Simulation summary

Q: What does r2SCAN+rVV10 give for bare m-ZrO₂(001) + 2.8 HF(ads)/nm² in a rearranged geometry (1.07 nm² cell) (remark: a rebuilt layer, which a real surface needn't reach)?
A: The mean Bader charge per added fluorine atom bonded to 2 Zr is -0.78 e and the mean F-Zr bond length for added fluorine bonded to 2 Zr is 2.167 Å.

Q: What does r2SCAN+rVV10 give for initially clean Mo(211) after adsorption of 12.4 Br atoms per nm² (0.97 nm² cell) (remark: a rebuilt layer, which a real surface needn't reach; r2SCAN+rVV10's magnetism here may be an artefact)?
A: The mean Bader charge per added bromine atom bonded to 2 Mo is -0.46 e and the mean Br-Mo bond length for added bromine bonded to 2 Mo is 2.588 Å.

Task: estimate the r2SCAN+rVV10 result for β-phase Si₃N₄(101̄0) with 4.5 nm⁻² NH₂ and 4.5 nm⁻² NH, with 1.5 nm⁻² NH₂ exchanged for Br (1.32 nm² cell).
Answer: mean Bader charge per added bromine atom bonded to 1 Si -0.75 e and mean Br-Si bond length for added bromine bonded to 1 Si 2.292 Å

Q: What does r2SCAN+rVV10 give for initially clean Al(100) after adsorption of 0.8 I atoms per nm² (1.27 nm² cell)?
A: The mean Bader charge per added iodine atom bonded to 2 Al is -0.73 e and the mean I-Al bond length for added iodine bonded to 2 Al is 2.804 Å.

Q: What does r2SCAN+rVV10 give for initially bare tetragonal SrTiO3(001), TiO2-ended, after adsorbing 0.8 HF per nm² (1.21 nm² cell)?
A: The mean Bader charge per added hydrogen atom bonded to 1 O is 0.59 e and the mean H-O bond length for added hydrogen bonded to 1 O is 0.969 Å.

Q: What does r2SCAN+rVV10 give for the reconstructed C54 TiSi₂(001) slab with 5.1 S per nm² adsorbed (1.57 nm² cell) (remark: a rebuilt layer, which a real surface needn't reach)?
A: The mean Bader charge of added S bonded to 2 Si and 2 Ti is -1.31 e, the mean Ti–S bond length for added S bonded to 2 Si and 2 Ti is 2.833 Å and the mean S–Si interatomic distance for added S bonded to 2 Si and 2 Ti is 2.260 Å.

Q: What does r2SCAN+rVV10 give for Ge(100)-(2×1), with one H on each dimer atom, after adsorbing 3.1 O per nm² (1.28 nm² cell) (remark: a rebuilt layer, which a real surface needn't reach)?
A: The mean Bader charge of added O bonded to 1 Ge and 1 H is -1.21 e, the mean H–O bond length for added O bonded to 1 Ge and 1 H is 0.966 Å and the mean O–Ge interatomic distance for added O bonded to 1 Ge and 1 H is 1.792 Å.

Task: estimate the r2SCAN+rVV10 result for initially clean Nb(110) after adsorption of 4.3 O atoms per nm² (0.92 nm² cell).
Answer: mean Bader charge per added oxygen atom bonded to 3 Nb -1.24 e and mean O-Nb bond length for added oxygen bonded to 3 Nb 2.044 Å

Task: estimate the r2SCAN+rVV10 result for initially bare monoclinic HfO2(-111), after replacing 6.9 O per nm² by 2 Br each (1.31 nm² cell) (remark: a rebuilt layer, which a real surface needn't reach).
Answer: mean Bader charge per added bromine atom bonded to 1 Hf -0.55 e and mean Br-Hf bond length for added bromine bonded to 1 Hf 2.482 Å

Task: estimate the r2SCAN+rVV10 result for initially bare α-Al2O3(1-102), after replacing 6.6 O per nm² by S (1.22 nm² cell) (remark: a rebuilt layer, which a real surface needn't reach).
Answer: mean Bader charge per added sulfur atom bonded to 3 Al -1.57 e and mean S-Al bond length for added sulfur bonded to 3 Al 2.341 Å

Task: estimate the r2SCAN+rVV10 result for originally adsorbate-free Si(111) in the (2×2) adatom/rest-atom reconstruction, with 7.8 Cl nm⁻² added by adsorption (1.53 nm² cell) (remark: a rebuilt layer, which a real surface needn't reach).
Answer: mean Bader charge per added chlorine atom bonded to 1 Si -0.76 e and mean Cl-Si bond length for added chlorine bonded to 1 Si 2.061 Å

Task: estimate the r2SCAN+rVV10 result for HF/fluorinated anatase TiO₂(001) at 1.6 HF per nm², with 4.7 terminal F per nm² (1.28 nm² cell) (remark: a rebuilt layer, which a real surface needn't reach).
Answer: mean Bader charge per added fluorine atom bonded to 2 Ti -0.72 e and mean F-Ti bond length for added fluorine bonded to 2 Ti 1.972 Å

Q: What does r2SCAN+rVV10 give for initially bare GaN(10-10), after replacing 2 N by 3 O at 6.1 places per nm² (0.99 nm² cell)?
A: The mean q_Bader of added O (bound to 3 Ga, at least one of them > 0.6 Å above the O) is -1.32 e and the mean bonded O–Ga interatomic distance for introduced oxygen (coordinated by 3 Ga, at least one exceeding its height by more than 0.6 Å) is 1.903 Å.

Task: estimate the r2SCAN+rVV10 result for Br-substituted hydroxylated rutile SnO₂(110) (4.7 terminal and 4.7 bridge-bonded OH per nm², 2.3 OH per nm² replaced by Br) (1.29 nm² cell) (remark: sensitive to the slab's thickness).
Answer: mean Bader charge per added bromine atom bonded to 1 Sn -0.54 e and mean Br-Sn bond length for added bromine bonded to 1 Sn 2.585 Å

Task: estimate the r2SCAN+rVV10 result for HF adsorbed at 2.1 nm⁻² on fluorinated bixbyite Y₂O₃(111) bearing 3.1 bridge-bonded F per nm² (1.94 nm² cell).
Answer: mean Bader charge per added hydrogen atom bonded to 1 O 0.56 e and mean H-O bond length for added hydrogen bonded to 1 O 0.961 Å

Task: estimate the r2SCAN+rVV10 result for asymmetric-dimer Si₀.₅Ge₀.₅(100)-p(2×2) dosed from the pristine state to 1.6 adsorbed Cl per nm² (1.23 nm² cell) (remark: one random arrangement of the alloy).
Answer: mean Bader charge per added chlorine atom bonded to 1 Si -0.78 e and mean Cl-Si bond length for added chlorine bonded to 1 Si 2.083 Å